Calculated properties

We ran PET-OMAD-S (machine-learned potential) on Mg8Sn3Ge (Pm-3m) and found that its E_f is -0.22 eV atom⁻¹.
We ran DFT-r2SCAN on CoRhScSi2 (I-4m2, tetragonal) and found that its softest optical mode frequency at q = 0 (negative if unstable) is 165.6 1/cm.
We ran DFT-r2SCAN on TaNbV2Al2 (Imm2) and found that its density ρ is 7.688 g cm⁻³, its average nearest-neighbor distance ⟨d_NN⟩ is 2.652 Å, its average distance between Ta and its 16 nearest neighbours is 3.014 Å and its average distance between Nb and its 16 nearest neighbours is 3.014 Å.
We ran DFT-PBEsol on Ti2TaNbCu8 (C2/m) (+2% biaxial strain in the (010) plane) and found that its electronic density of states near the Fermi level (within about 0.4 eV) is 0.442 states/eV per atom, its strain energy is 11.51 meV per atom and its direction-averaged in-plane stress σ_ip (positive for tension) is 6.925 GPa.
When Al3AsNP (P3m1, trigonal) (+1% strain applied along the [1-100] axis) is calculated with CAM-B3LYP, the computed E_g^dir is 2.918 eV, the strain energy is 0.669 meV per atom and the uniaxial stress (+ tensile, − compressive) is 1.032 GPa.
We ran BEEF-vdW on CoFe3Mn2 (P4/mmm, tetragonal) (at p = 10 GPa) (remark: doubtful) and found that its electronic density of states near the Fermi level (within about 0.2 eV) is 1.132 states/eV per atom, its electron spin polarization in an energy window around E_F is -20.31 % and its largest atomic spin magnetic moment is 1.934 μB.
When PPdY (P63/mmc, hexagonal) ((0001) in-plane biaxial strain of +3%) is calculated with DFT-HSE06, the computed E_g is 0.00 eV.
We ran DFT-r2SCAN on CaIr2BP (I4mm) and found that its V/N is 15.5 Å³ per atom.
We ran DFT-HSE06 on Br3FHNa5 (Cm, monoclinic) and found that its m_e* is 0.74 m_e.
We ran PET-OMat-S (machine-learned potential) on Nb3Ni4V (I4mm, tetragonal) and found that its S-wave velocity of the polycrystalline material is 2.380 km s⁻¹ and its Debye temperature from elastic wave velocities is 331.3 K.
When HfZrSe2Te2 (P-3m1) (+0.5% biaxial strain in the (0001) plane) is calculated with HSE12, the electronic density of states near the Fermi level (within about 0.2 eV) is 0.131 states/eV per atom.
When PdPtSb (F-43m, cubic) is calculated with DFT-PBEsol, the softest optical mode frequency at q = 0 (negative if unstable) is 134.6 1/cm.
When F6NO2P (Cmmm, orthorhombic) (at p = 1.5 GPa) is calculated with rVV10 (remark: without LO-TO splitting), the top zone-centre optical mode is 2326 1/cm.
When HfIn4Ta (P4/mmm, tetragonal) ((001) in-plane biaxial strain of +2%) is calculated with DFT-PBEsol, the electronic density of states near the Fermi level (within about 0.2 eV) is 0.521 states/eV per atom, the strain energy is 9.520 meV per atom and the direction-averaged in-plane stress σ_ip (positive for tension) is 3.282 GPa.
We ran DFT-r2SCAN on AuGe3Sr (I4mm, tetragonal) and found that its electronic density of states near the Fermi level (within about 0.2 eV) is 0.225 states/eV per atom, its intraband plasma frequency ω_p (isotropic average) is 5.070 eV, its free-carrier plasma energy in the ab plane is 5.981 eV, its free-carrier plasma energy in the c direction is 2.362 eV, its (ρλ)_avg over directions is 20.02 10⁻¹⁶ Ω m² and its ρ_0λ within the basal plane is 14.76 10⁻¹⁶ Ω m².
When HfN4Ti2Zr (Pmm2, orthorhombic) is calculated with PBEsol+DMFT, the largest persistent d-electron local moment in the paramagnet is 0.070 μB, the highest instantaneous on-site magnetic moment of the d electrons is 1.409 μB and the quasiparticle mass enhancement is 1.085.
We ran DFT-HSE06 on AlLa2Y (P4mm, tetragonal) (remark: doubtful: it includes the strain energy of another functional's geometry) and found that its E_f is -0.22 eV atom⁻¹.
When Al3P2As (P-4m2) (at 3 GPa) is calculated with DFT-PBEsol, the V/N is 20.5 Å³ per atom.
When AcF6Ga (R-3m, rhombohedral) (at p = 4 GPa) is calculated with DFT-r2SCAN, the softest optical mode frequency at q = 0 (negative if unstable) is -81.97 1/cm.
We ran r2SCAN+D3(BJ) on AsClSe (P3m1, trigonal) and found that its computed E_g^dir is 1.387 eV.
We ran PET-OMAD-S (machine-learned potential) on Ga6InSb7 (R3m, rhombohedral) and found that its E_f is -0.11 eV atom⁻¹.
When MgCd4O5 (I-4) is calculated with MACE-MPA-0 (machine-learned potential), the compression modulus is 96 GPa.
We ran r2SCAN+D3(BJ) on laitakarite (Bi4Se3) (-1.5% strain applied along the [1-100] axis) and found that its lattice constant a is 4.225 Å, its unit-cell edge length c is 41.10 Å, its density ρ is 8.330 g cm⁻³, its average nearest-neighbor distance ⟨d_NN⟩ is 2.935 Å, its min. Se–1NN distance is 2.870 Å and its longest center-to-vertex distance in the Se coordination polyhedron is 3.082 Å. In experiments on unstrained Bi4Se3 (laitakarite type, R-3m), a = 4.27, c = 39.97 Å.
When rocksalt GeSe is calculated with HISS, the computed E_g is 0.59 eV. When GeSe (orthorhombic) is measured, the band gap is 1.2 eV (approximate value).